Computed values

rSCAN predicts that a sheet of AlAs has an electron affinity of 3.49 eV.
DFT-LDA predicts that a two-dimensional crystal of ordered PbS0.5Se0.5 (uniaxially strained in-plane by -1%, normal to a shortest lattice vector) (remark: doubtful) has an electron affinity of 3.38 eV.
PBE+SOC gives a sheet of Hf2S3Se an electron affinity of 5.11 eV.
DFT-LDA gives a two-dimensional crystal of stannous iodide (SnI2) an electron affinity of 3.98 eV.
SCAN predicts that a two-dimensional crystal of GeSc2Te4 (uniaxial strain ε_xx = +2.4%, x ∥ shortest lattice vector) has an electron affinity of 4.55 eV.
r2SCAN meta-GGA predicts that a sheet of Ga2TeSe (-0.5% biaxial strain in its plane) (remark: doubtful) has an electron affinity of 3.95 eV.
DFT (PBE) predicts that a two-dimensional crystal of SnSc2Te4 has an electron affinity of 4.51 eV.
DFT (PBEsol) gives a two-dimensional crystal of MgSn3O4 (remark: doubtful) an electron affinity of 2.79 eV.
r2SCAN meta-GGA gives a two-dimensional crystal of CdSeMoO6 (biaxially strained in plane by -1.5%) an electron affinity of 5.10 eV.
DFT (PBE) gives a two-dimensional crystal of Pt3Se4S2 an electron affinity of 4.40 eV.
DFT (PBEsol) predicts that a sheet of AlBAs2 has an electron affinity of 3.73 eV.
r2SCAN meta-GGA gives a two-dimensional crystal of Ge2MoCrTe6 an electron affinity of 4.76 eV.
MS2 predicts that a two-dimensional crystal of PtSSe (biaxially strained in plane by +2%) (remark: doubtful) has an electron affinity of 4.86 eV.
DFT-LDA predicts that a sheet of SnGeSSe (+1% biaxial strain in its plane) (remark: doubtful) has an electron affinity of 4.01 eV.
DFT (PBEsol) gives a two-dimensional crystal of ordered In0.5Ga0.5Se (remark: doubtful) an electron affinity of 4.44 eV.
DFT (PBEsol) predicts that a sheet of GaSbSe2Te (remark: doubtful) has an electron affinity of 4.93 eV.